First-principles data

Hf<sub>4</sub>CN<sub>3</sub> (C2/m, #12), starting from C2/m structure 2 | r2SCAN | density of electronic states g(E) within roughly 0.4 eV on either side of the Fermi level: 0.236 states/eV per atom | total energy with respect to the C2/m structure (form 1): -6.50 meV/atom
Co<sub>2</sub>NiSi<sub>6</sub> (I4/mmm, #139), under biaxial strain of +1% in the (001) plane | GFN1-xTB (tight binding) | strain-induced change in total energy: 1.198 meV/atom | average in-plane stress (σ<sub>xx</sub> + σ<sub>yy</sub>)/2 (tensile > 0): 1.187 GPa
CoAgAl (I4mm, #107), +0.8% [001] uniaxial strain | rev-vdW-DF2 | theoretical band gap E<sub>g</sub>: 0.0 eV
Ge<sub>3</sub>Si<sub>11</sub> (R3m, #160), -0.5% [0001] uniaxial strain | revTPSS (remark: doubtful: the gap is so narrow that the bands may be inverted) | electron effective mass m*: 0.27 m_e